{"compound": "AgNa₃H₄", "space_group": "#31", "method": "r²SCAN shifted to the HSE06 gap", "refractive index n along [100] at λ = 589 nm": 1.94, "RI at 589 nm (along b)": 1.95, "n (E ∥ c, λ = 589 nm)": 1.96}
{"compound": "LiCmPo₂", "space_group": "#166", "method": "r²SCAN+rVV10 shifted to the HSE06 gap", "ordinary index n_o at 589 nm (E ⊥ c)": 3.94, "n (E ∥ c, λ = 589 nm)": 3.64}